{"compound": "PdPtAgTa", "space_group": "I-4m2", "method": "PBEsol", "remark": "without LO-TO splitting", "top optical phonon [cm-1]": 197}
{"compound": "VCdMgO4", "space_group": "Cm", "method": "PET-OMat-S (machine-learned potential)", "remark": "without LO-TO splitting", "top optical phonon [cm-1]": 691}
{"compound": "TiGe", "space_group": "P213", "method": "HSE06", "remark": "without LO-TO splitting", "top optical phonon [cm-1]": 306}
{"compound": "ZnRu3", "space_group": "Pmmm", "method": "HISS", "remark": "without LO-TO splitting", "top optical phonon [cm-1]": 299}
{"compound": "NiCoLa2O6", "space_group": "R-3", "system": "shear strain of +1.2% between the [11-20] and [1-100] directions", "method": "PBEsol", "remark": "doubtful; without LO-TO splitting", "top optical phonon [cm-1]": 568}
{"compound": "InSn2N", "space_group": "R3m", "method": "PBEsol", "remark": "without LO-TO splitting", "top optical phonon [cm-1]": 291}
{"compound": "quaternary Heusler SnNiCoMn", "space_group": "F-43m", "system": "-0.5% biaxial strain parallel to (001)", "method": "PBEsol", "remark": "without LO-TO splitting", "top optical phonon [cm-1]": 237}
{"compound": "F (elemental fluorine)", "space_group": "Fmmm", "system": "at p = 1 GPa", "method": "SevenNet-l3i5+D3(BJ) (machine-learned potential)", "remark": "doubtful: it relaxed to a cell whose proportions differ from the given one's by over 8%; without LO-TO splitting", "top optical phonon [cm-1]": 740}
{"compound": "AlPdSb", "space_group": "F-43m", "system": "same cell size and shape as NiAlSb", "method": "SevenNet-l3i5 (machine-learned potential)", "remark": "without LO-TO splitting", "top optical phonon [cm-1]": 277}
{"compound": "ordered In0.125Ga0.375Al0.5P", "space_group": "R3m", "method": "r²SCAN", "remark": "without LO-TO splitting", "top optical phonon [cm-1]": 479}
{"compound": "BaGa4Zn3", "space_group": "P4/mmm", "method": "PBEsol", "remark": "without LO-TO splitting", "top optical phonon [cm-1]": 196}
{"compound": "CoSi2 (cobalt disilicide)", "space_group": "I4/mcm", "system": "at p = 4.5 GPa", "method": "optB88-vdW", "remark": "without LO-TO splitting", "top optical phonon [cm-1]": 426}